Simulation summary

* ordered Mg0.4Zn0.6Te (#119), (100) face, 8.8 Å thick film: HSE surface energy 0.3 J/m²
* Pb2CdSe3 (P-3m1), (10-10) surface, 10.9 Å film: HSE12 computed smallest direct gap 1.773 eV